ωB97M-V//ωB97X-D3(BJ) (ωB97X-V for some structures) predicts that the gas-phase oxidative addition Ru(chd)(CO)2 + H2O → RuH(chd)(OH)(CO)2 (chd: 1,3-cyclohexadiene) (remark: this method missed its lab check on transition metals' reaction enthalpies; a species has a lower, rearranged form) has an enthalpy change of the reaction at 298 K of 1.2 kJ mol⁻¹, a Gibbs free energy of reaction at 100 °C and 1 bar of 53.9 kJ mol⁻¹, a Gibbs free energy of reaction at 200 °C and 1 bar of 68.1 kJ mol⁻¹, a Gibbs free energy of reaction at 300 °C and 1 bar of 82.0 kJ mol⁻¹ and a Gibbs free energy of reaction at 400 °C and 1 bar of 95.7 kJ mol⁻¹.

ωB97M-V//ωB97X-D3(BJ) predicts that the gas-phase dissociative ionization e⁻ + MoO2Me → Mo(O)Me⁺ + O + 2 e⁻ (remark: not checked against measurements) has a thermochemical onset at 0 K of 13.88 eV.